Calculations on Pd₅SnGe₂ (space group I4/mcm) (wavelength: 1240, thickness: 10) with r²SCAN, for the best-conducting or the mean polarisation (remark: above a zero of ε1 at 3.27 eV that is too damped to count) yield a lowest plasmon energy (best-conducting or mean polarization) of 16.12 eV.
With r2SCAN, we obtain for calcium perrhenate (CaRe₂O₈) (space group P2₁3) an E_form of -2.2 eV/atom.